Formula	Space group	Functional	Formation enthalpy [eV per atom]
SrBeF4	P21/c	r²SCAN	-3.92
MgHfGe3O9	R-3	r²SCAN	-2.42
Be₄HfN₄ (beryllium hafnium nitride)	P2/c, #13	r²SCAN	-1.25
Mg₁₇AlTe₁₈ (magnesium aluminum telluride)	P2/m, #10	r²SCAN	-0.99